Calculated properties

Task: estimate the DFT-r2SCAN result for Ca$_{2}$ZnAl (Amm2).
Answer: spectral reflectance R(λ) at 450 nm 59 %, spectral reflectance R(λ) at 550 nm 61 %, spectral reflectance R(λ) at 633 nm 64 % and spectral reflectance R(λ) at 650 nm 66 %

Task: estimate the r2SCAN shifted to the HSE06 gap result for Sr3Gd4O9 (R3).
Answer: E$_{onset}$ (direct absorption, α = 1/μm) 4.91 eV, calculated excess of the optical onset over the energy gap 0.16 eV, E$_{onset}$ (direct absorption, α = 10/μm) 5.79 eV, linear absorption coefficient (direct transitions, 589 nm) 0.00 per μm and maximum theoretical PV efficiency for a 0.5-micrometer-thick absorber (direct absorption only) 0.0 %

Q: What does DFT-r2SCAN give for Rh$_{2}$CuSn (P4/mmm)?
A: The V$_{zz}$(Sn) is 5.34 ×10²¹ V/m² and the tin electric field gradient (EFG) asymmetry parameter is 0.00.

Task: estimate the DFT-r2SCAN result for Sc$_{6}$GaAs$_{2}$Se$_{3}$ (C2/m).
Answer: calculated VBM–CBM gap 0.00 eV

Task: estimate the r2SCAN shifted to the HSE06 gap result for Au3ScO6 (P-1).
Answer: long-wavelength refractive index 2.39, electronic part of the relative permittivity (ε$_{el}$) 5.73, refractive index at 589 nm 2.52, optical anisotropy Δn in the long-wavelength limit 0.515, birefringence Δn at 589 nm 0.594 and E$_{onset}$ (direct absorption, α = 1/μm) 2.76 eV

Task: estimate the DFT-r2SCAN result for Ba$_{3}$SrAl$_{8}$ (R3m).
Answer: ΔH$_{f}$ -0.24 eV/atom

Task: estimate the DFT-r2SCAN result for RbCu2H3 (Cmcm).
Answer: Cu quadrupolar coupling magnitude 39.6 MHz and max. NQR freq. (Cu) 22.8 MHz

Q: What does DFT-r2SCAN give for Zr$_{2}$Mn$_{3}$Ge (C2/m)?
A: The calculated VBM–CBM gap is 0.00 eV.